Computed values

Within hybrid DFT (HSE06), lead substituting for antimony in half-Heusler ZrRuSb (12.5% Pb substitution) is found to have a density of states within about 0.4 eV of the Fermi level of 0.905 states/eV per atom.
Within hybrid DFT (HSE06), Sr4CaAl9 [R-3m, #166] is found to have a density of states within about 0.4 eV of the Fermi level of 0.363 states/eV per atom, a shear modulus (Hill average) of 33.46 GPa, a Young's modulus (Hill average) of 80.59 GPa, an elastic constant C11 of 96.71 GPa, an elastic constant C12 of 20.31 GPa and an elastic constant C13 of 19.51 GPa.
Lutetium substituting for lanthanum in LiLaSn2 [Cmcm, #63] (12.5% Lu substitution) was studied in hybrid DFT (HSE06), where its density of states within about 0.4 eV of the Fermi level equals 0.236 states/eV per atom.
Within DFT (PBEsol), Ba2AuIn3Al4 [P-4m2, #115] is found to have a density of states within about 0.4 eV of the Fermi level of 0.368 states/eV per atom.
Within DFT (PBEsol), RhAg2F8 [C2/m, #12] is found to have a density of states within about 0.4 eV of the Fermi level of 0.642 states/eV per atom, a spin polarisation near the Fermi level of -32.58 %, a shear modulus (Hill average) of 10.37 GPa, a Young's modulus (Hill average) of 28.38 GPa, a largest spin moment on one atom of 0.771 μB and a Poisson's ratio (Hill average) of 0.368.
MgZrNi2 [P4/mmm, #123] was studied in optPBE-vdW, where its density of states within about 0.4 eV of the Fermi level equals 0.757 states/eV per atom.
Within optB88-vdW, yttrium substituting for niobium (site 1 of 2) in HfNb2Si2C5 [Cm, #8] (on 1 of 6 sublattice sites) is found to have a density of states within about 0.4 eV of the Fermi level of 0.336 states/eV per atom.
Rhodium substituting for cobalt (next to 6 Co, 3 Ni and 3 Pd) in Co2Pd2Ni3 [R3m, #160] (12.5% Rh substitution) was studied in DFT (r2SCAN), where its density of states within about 0.4 eV of the Fermi level equals 1.038 states/eV per atom, its spin polarisation near the Fermi level equals -67.58 %, its net spin moment of the cell equals 26.42 μB and its largest spin moment on one atom equals 2.158 μB.
Ta2Co3Al3 [P-4m2] was studied in hybrid DFT (HSE06), where its density of states within about 0.4 eV of the Fermi level equals 0.278 states/eV per atom, its spin polarisation near the Fermi level equals -14.18 % and its largest spin moment on one atom equals 2.279 μB.
Within AM05, a neutral tellurium vacancy defect in La4As2TeS [Imma, #74] (supercell size: 32 atoms) is found to have a density of states within about 0.4 eV of the Fermi level of 0.528 states/eV per atom.
Tin substituting for aluminum in Hf2WAl3 [R-3m, #166] (on 1 of 12 sublattice sites) was studied in hybrid DFT (HSE06), where its density of states within about 0.4 eV of the Fermi level equals 0.424 states/eV per atom.
A neutral Sc-on-Ti antisite in ScCoTiSi2 [C2/m] (30-atom cell) was studied in DFT (PBEsol), where its density of states within about 0.4 eV of the Fermi level equals 0.650 states/eV per atom.